{"compound": "CoCs2ClF5", "space_group": "I4mm, #107", "method": "LDA+U", "remark": "doubtful: it includes the strain energy of another functional's geometry", "energy of mixing ΔE_mix (reference states: Cs2CoF6 and Cs2CoCl6, both in space group Fm-3m) [meV per atom]": 35.71}
{"compound": "Ga2ZrGe", "space_group": "P4/mmm, #123", "method": "HSE06", "calculated bandgap [eV]": 0.00}
{"compound": "ordered W0.5Mo0.5Pt", "space_group": "Pmm2, #25", "method": "TM", "ΔEf [eV/atom]": -0.28}
{"compound": "ZrSc2N3", "space_group": "Immm, #71", "system": "-1% uniaxial strain along [010]", "method": "PBEsol", "average volume per atom [Å³/atom]": 11.3}
{"compound": "Ir2SbAsTe2", "space_group": "Pm, #6", "method": "HISS", "remark": "doubtful", "calculated bandgap [eV]": 0.75}
{"compound": "NbLa3O7", "space_group": "Cmcm, #63", "method": "SCAN+rVV10", "ΔEf [eV/atom]": -3.72}
{"compound": "ordered ZnSn0.5Si0.5As2", "space_group": "I-4, #82", "method": "HSE06", "ΔEf [eV/atom]": -0.27}
{"compound": "Mo2Cu3Ag3", "space_group": "Amm2", "system": "on the lattice of Mo2Ru3Ag3", "method": "PBEsol", "intrinsic resistivity at 300 K [μΩ cm]": 75.1}
{"compound": "alpha-tungsten monoboride", "method": "PBEsol", "density of states N(E) averaged over approximately EF ± 0.2 eV [states/eV per atom]": 0.296}
{"compound": "LaPtCu4", "space_group": "P-6m2", "method": "PBEsol", "remark": "without LO-TO splitting", "highest phonon wavenumber at q = 0 (without LO–TO splitting) [cm-1]": 243}
{"compound": "Co2FeScC", "space_group": "P4/mmm, #123", "method": "HSE06", "calculated bandgap [eV]": 0.00}
{"compound": "CaCuMgSi2", "space_group": "I-4m2", "method": "HSE06", "single-crystal elastic constant C33 [GPa]": 157.2, "single-crystal elastic constant C44 [GPa]": 57.95, "ν_VRH": 0.214, "polycrystalline longitudinal elastic wave velocity vl [km s⁻¹]": 6.424, "polycrystalline shear wave velocity [km s⁻¹]": 3.877, "θD^el [K]": 481.4}